First-principles data

Within harmonic transition-state theory on r2SCAN+rVV10//rev-vdW-DF2, the reaction CHC(O)CF2O* → CHC(CF2)O* + O* on Cu(111) (remark: the same calculation in rev-vdW-DF2 missed its lab check on barriers) is found to have a log10 of the forward rate constant in s⁻¹ at 200 °C of -4.7, a log10 of the forward rate constant in s⁻¹ at 300 °C of -1.6, a log10 of the forward rate constant in s⁻¹ at 400 °C of 0.7 and a log10 of the backward rate constant in site⁻¹ s⁻¹ at 300 °C and unit coverages of 10.4. the reaction CH2CCH* + O* → CH2CC* + OH* on Mo(111) was studied in harmonic transition-state theory on optB88-vdW//rev-vdW-DF2 (remark: the same calculation in rev-vdW-DF2 missed its lab check on barriers), where its common logarithm of the rate constant of the forward reaction in s⁻¹ per site, at 200 °C and unit coverages equals -0.8, its common logarithm of the rate constant of the forward reaction in s⁻¹ per site, at 300 °C and unit coverages equals 1.6, its common logarithm of the rate constant of the forward reaction in s⁻¹ per site, at 400 °C and unit coverages equals 3.3 and its log10 of the backward rate constant in site⁻¹ s⁻¹ at 300 °C and unit coverages equals 3.4. Within harmonic transition-state theory on rev-vdW-DF2, the reaction Ru(EtCp)* + H* → Ru* + EtCpH* on Ru(10-11) (EtCpH: 1-ethylcyclopentadiene) (remark: this method missed its lab check on barriers; the saddle is only one stage's, and another may be higher; DFT didn't follow the whole path) is found to have a common logarithm of the rate constant of the forward reaction in s⁻¹ per site, at 200 °C and unit coverages of -12.6, a common logarithm of the rate constant of the forward reaction in s⁻¹ per site, at 300 °C and unit coverages of -8.4, a common logarithm of the rate constant of the forward reaction in s⁻¹ per site, at 400 °C and unit coverages of -5.4 and a log10 of the backward rate constant in site⁻¹ s⁻¹ at 300 °C and unit coverages of -2.7. Within harmonic transition-state theory on r2SCAN+rVV10//rev-vdW-DF2, the reaction CH3CH(CH3)NC(CH3)(O)NC(CH3)CH3* → CH3CH(CH3)NC(CH3)O* + CH3C(CH3)N* on Co(0001) (remark: the same calculation in rev-vdW-DF2 missed its lab check on barriers) is found to have a log10 of the forward rate constant in s⁻¹ at 200 °C of 11.7, a log10 of the forward rate constant in s⁻¹ at 300 °C of 11.7, a log10 of the forward rate constant in s⁻¹ at 400 °C of 11.7 and a log10 of the backward rate constant in site⁻¹ s⁻¹ at 300 °C and unit coverages of -3.9. Within harmonic transition-state theory on rev-vdW-DF2, CH₃C(CH₃)N* → CH₃C(CH₂)N* + H* on the Si-terminated (101̄1) surface of hexagonal MoSi₂ (remark: this method missed its lab check on barriers) is found to have a log10 of the forward rate constant in s⁻¹ at 200 °C of 0.9, a log10 of the forward rate constant in s⁻¹ at 300 °C of 2.9, a log10 of the forward rate constant in s⁻¹ at 400 °C of 4.3 and a log10 of the backward rate constant in site⁻¹ s⁻¹ at 300 °C and unit coverages of 3.9. decomposition of adsorbed SiH₃SiH₂SiH₂ to adsorbed SiH₂SiH₂ and adsorbed SiH₃ on Co/Si-terminated CoSi(100) was studied in harmonic transition-state theory on RPBE//rev-vdW-DF2 (remark: an adsorbate has partly split), where its log10 of the forward rate constant in s⁻¹ at 200 °C equals 8.1, its log10 of the forward rate constant in s⁻¹ at 300 °C equals 8.9 and its log10 of the forward rate constant in s⁻¹ at 400 °C equals 9.5. Hf(NH₂)Cl₄(ads) → Hf(NH₂)Cl₃(ads) + Cl(ads) on HfN(100) with mixed Hf/N termination was studied in harmonic transition-state theory on RPBE//rev-vdW-DF2 (remark: the program warned about an electronic state), where its log10 of the forward rate constant in s⁻¹ at 200 °C equals 5.1, its log10 of the forward rate constant in s⁻¹ at 300 °C equals 6.4, its log10 of the forward rate constant in s⁻¹ at 400 °C equals 7.4 and its log10 of the backward rate constant in site⁻¹ s⁻¹ at 300 °C and unit coverages equals 3.0. the reaction CHNH2* → CNH2* + H* on Al-terminated Al3Ti(110) was studied in harmonic transition-state theory on r2SCAN+rVV10//rev-vdW-DF2 (remark: the same calculation in rev-vdW-DF2 missed its lab check on barriers), where its log10 of the forward rate constant in s⁻¹ at 200 °C equals 8.0, its log10 of the forward rate constant in s⁻¹ at 300 °C equals 9.0, its log10 of the forward rate constant in s⁻¹ at 400 °C equals 9.6 and its log10 of the backward rate constant in site⁻¹ s⁻¹ at 300 °C and unit coverages equals 9.4.